First-principles data

r2SCAN with HSE06 band edges run on ZrCo2 on ZnO(0001) (remark: this method failed its lab check) finished: n-type SBH = -0.91 eV, p-type SBH = 3.41 eV
r2SCAN+rVV10 with HSE06 band edges run on orthorhombic Pd7Se4(110) deposited on rhombohedral MoS2(0001) (remark: this method failed a lab check: a barrier's change between two metals on one substrate) finished: n-type SBH = 0.65 eV, p-type SBH = 0.77 eV
r2SCAN with HSE06 band edges run on PtGe on Ga2AsSb(001) (remark: this method failed a lab check: a barrier's change between two contacts on one III–V crystal; this method failed a lab check: a barrier's change between two nitrides or other such compounds on Si or Ge) finished: n-type SBH = 0.17 eV, p-type SBH = 0.24 eV
r2SCAN+rVV10 with HSE06 band edges run on C15 YPt2(111) deposited on trigonal Ge2Sb2Te5(0001) (remark: this method failed a lab check: a barrier's change between two metals on one substrate) finished: n-type SBH = -0.02 eV, p-type SBH = 0.36 eV
r2SCAN with HSE06 band edges run on TaGe2/4H-SiC(000-1) contact (remark: this method failed its lab check) finished: n-type SBH = 1.88 eV, p-type SBH = 1.26 eV
DFT (r2SCAN) run on C in place of As at the interface of Al(001) on GaAs(001), ending in As, 1.56×10¹⁴ per cm² (remark: an idealized interface; this method failed its lab check on Si and Ge) finished: Schottky barrier height for electrons, φBn = 0.65 eV, hole barrier height = 0.31 eV
r2SCAN with HSE06 band edges run on TiPt3 on Ge(001) (remark: this method failed its lab check) finished: n-type SBH = 0.43 eV, p-type SBH = 0.22 eV
r2SCAN with hybrid band edges run on Mg0.6Zr0.4O1.4/Ge7Sn heterojunction (remark: a learned potential made the glass; this method failed its lab check) finished: conduction band offset (CBO, barrier for electrons) = 2.922 eV, valence band offset (VBO, barrier for holes) = 3.078 eV
r2SCAN+rVV10 with HSE06 band edges run on hexagonal TaSi2(10-10) deposited on triclinic Te3SeO8(001) (remark: this method failed a lab check: a barrier's change between two metals on one substrate) finished: n-type SBH = 2.06 eV, p-type SBH = 1.85 eV
r2SCAN with hybrid band edges run on Ca2Sc2O5/GaN heterojunction (remark: a learned potential made the glass; this method failed a lab check: barrier for electrons) finished: conduction band offset (CBO, barrier for electrons) = 1.497 eV
r2SCAN with HSE06 band edges run on Pt3Zn/diamond(001) contact (remark: this method failed its lab check) finished: n-type SBH = 4.73 eV, p-type SBH = 0.56 eV
r2SCAN with HSE06 band edges run on NbPtSi/AlP(001) contact (remark: this method failed its lab check) finished: n-type SBH = 0.90 eV, p-type SBH = 1.36 eV
r2SCAN with HSE06 band edges run on CaGe2 on diamond(111) (remark: this method failed its lab check) finished: n-type SBH = 3.94 eV, p-type SBH = 1.35 eV
r2SCAN with HSE06 band edges run on CaPb3/CdS(000-1) contact (remark: this method failed its lab check) finished: n-type SBH = -0.53 eV, p-type SBH = 2.70 eV
r2SCAN with hybrid band edges run on Ti0.9Zn0.1O1.38N0.35/GaN heterojunction (remark: a learned potential made the glass; this method failed a lab check: barrier for electrons) finished: conduction band offset (CBO, barrier for electrons) = 0.316 eV
r2SCAN+rVV10 with HSE06 band edges run on hexagonal TaS2(0001) deposited on rhombohedral MgPSe3(0001) (remark: this method failed a lab check: a barrier's change between two metals on one substrate) finished: n-type SBH = 2.25 eV, p-type SBH = 0.75 eV